Calculated properties

According to WC, the (100) surface of rutile VO2 (P42/mnm) (11.3 Å film) has a magnetic moment of 0.33 μB/atom.
According to r2SCAN+D3(BJ), a 2D sheet of Mo1 S2 Se2 W1 (Pm) (2 layers) (remark: doubtful) has an ionization potential (IP) of 5.94 eV.